Computed values

Q: What does r2SCAN give for cubic perovskite EuPdH3 (111) (top layer Pd, then EuH3)?
A: The workfunction is 3.0 eV.

Q: What does r2SCAN give for BaSrAuGe2Si (001) in Fmmm, no. 69 (top layer a half-occupied layer of Ba, then 2 Ge)?
A: The workfunction is 2.3 eV.

Task: estimate the r2SCAN result for skutterudite SrRu4Sb12 (100) (top layer SrSb4, then 4 Sb).
Answer: workfunction 4.2 eV

Task: estimate the r2SCAN result for a (001) slab of titanium tantalum silicide (Ti3Ta3Si4) in Amm2, no. 38 (top layer Ti2Si2, then Si).
Answer: workfunction 4.4 eV

Q: What does r2SCAN give for a (111) slab of Zr-Pt-Al compound Zr6Pt7Al16 in Fm-3m, no. 225 (top layer 3 Al, then Pt4Al2)?
A: The workfunction is 4.6 eV.

Q: What does r2SCAN give for a (10-11) slab of Co-Ni compound CoNi7 in P-6m2, no. 187 (top layer 2 Ni, then 2 Ni and CoNi)?
A: The workfunction is 4.5 eV.

Task: estimate the r2SCAN result for the (101) surface of Be2SnSiAs4 in I-4 (ending in Be over As and Sn).
Answer: workfunction 5.1 eV

Task: estimate the r²SCAN+rVV10 result for a (001) slab of calcium arsenide (Ca2As) in I4/mmm, no. 139 (top layer Ca, then As).
Answer: workfunction 2.0 eV

Q: What does r2SCAN give for the (010) surface of Ti3GaN in Cmcm (ending in 2 Ti over Ti)?
A: The workfunction is 4.0 eV.

Task: estimate the r2SCAN result for a (010) slab of calcium indium nitride (Ca2InN) in Cmcm, no. 63 (top layer a half-occupied layer of In, then In).
Answer: workfunction 4.2 eV

Task: estimate the r2SCAN result for the (0001) surface of Zr6CoGa2 in P-62m (ending in Zr3Co over Zr3Ga2).
Answer: workfunction 3.3 eV

Q: What does r2SCAN give for a (111) slab of Ir-Ga compound IrGa3 in P4_2/mnm, no. 136 (top layer a half-occupied layer of Ga, then Ga)?
A: The workfunction is 4.5 eV.

Q: What does r2SCAN give for the (100) surface of A15 Zr3Au in Pm-3n (ending in half a plane of Zr over Zr2Au)?
A: The workfunction is 3.6 eV.

Task: estimate the r2SCAN result for a (111) slab of barium samarium rhenium oxide (Ba2SmReO6) in Fm-3m, no. 225 (top layer a half-occupied layer of Sm, then Ba).
Answer: workfunction 2.7 eV

Q: What does r2SCAN give for a (001) slab of strontium rhodium gallium antimonide (Sr2Rh4GaSb3) in P-4m2, no. 115 (top layer a half-occupied layer of Sr, then Sb)?
A: The workfunction is 2.2 eV.

Task: estimate the r2SCAN result for a (100) slab of barium magnesium rhenium oxide (Ba2MgReO6) in Fm-3m, no. 225 (top layer a half-occupied layer of Ba, then O).
Answer: workfunction 1.4 eV

Task: estimate the r2SCAN result for a (0001) slab of yttrium zinc germanide (YZnGe) in P6_3/mmc, no. 194 (top layer a half-occupied layer of Y, then Ge).
Answer: workfunction 2.3 eV

Q: What does r2SCAN give for a (101) slab of lanthanum titanium vanadium oxide (La2Ti3VO10) in I-4m2, no. 119 (top layer O, then TiO, O, TiO and VO)?
A: The workfunction is 3.2 eV.

Q: What does r2SCAN give for the (021) surface of KV4O10 in Cmcm (ending in O over V)?
A: The workfunction is 7.1 eV.

Q: What does r2SCAN give for a (10-10) slab of zinc iron iridium oxide (ZnFeIrO6) in P-31c, no. 163 (top layer FeO2 (out of FeIrO4), then IrO2 (out of FeIrO4) and Zn2O4)?
A: The workfunction is 6.2 eV.

Task: estimate the r2SCAN result for the (001) surface of W3Mo in P4/mmm (ending in half a plane of WMo over 2 W).
Answer: workfunction 3.8 eV

Q: What does r2SCAN give for Nd10Au3As8O10 (101) in I4/m, no. 87 (top layer Nd, then O, As, O, Nd and Au)?
A: The workfunction is 3.5 eV.

Q: What does r2SCAN give for a (111) slab of Sr-Al compound Sr8Al7 in P2_13, no. 198 (top layer 3 Al, then 3 Al and 3 Sr)?
A: The workfunction is 3.3 eV.

Q: What does r2SCAN give for a (101) slab of Sc-Fe-Ga compound ScFe6Ga6 in Immm, no. 71 (top layer ScFe2Ga2, then Ga)?
A: The workfunction is 4.2 eV.